An In atom (neighbours O at 2.17, 2.17, 2.19, 2.24, 2.28 and 2.31 Å; nearest metal Ga at 3.14 Å; 3.12 Å from the defect) at interstitial H (charge +1; as a hydroxyl; nearest metals Ga at 2.3 Å, In at 2.5 Å, In at 2.8 Å, In at 3.1 Å and Zn at 3.2 Å) in melt-quenched amorphous InGaZnO4 (quench rate 3 K/ps) was studied in HSE06 ΔSCF on r²SCAN geometries (remark: not checked against measurements; a learned potential made the glass; without the cell's charged background, about 0.2 eV higher per unit of positive charge), where its indium 3d core-level binding energy minus its mean value in the film without defects equals 0.27 eV.

Within HSE06 ΔSCF on r²SCAN geometries, substitutional Se on the O site in bixbyite In2O3 (charge +2, atom: In with 4 O at 2.06 to 2.14 Å and 1 Se at 2.45 Å, 2.4 Å from the defect) (remark: such values missed their lab check, which had only other elements) is found to have an In 3d binding energy shift with respect to the corresponding site in the pristine bulk of 1.05 eV and an In 3d binding energy minus its site-averaged value in the defect-free lattice of 1.07 eV.

Within HSE06 ΔSCF on r²SCAN geometries, an In atom (neighbours O at 2.07, 2.07, 2.13, 2.17 and 2.20 Å; nearest metal In at 3.13 Å) in In-Ga-Zn oxide (amorphous, 10:1:1 metal atomic ratio) (melt-quench model no. 2, without defects) (remark: not checked against measurements; a learned potential made the glass) is found to have an indium 3d core-level binding energy minus its mean value in the film without defects of 0.26 eV.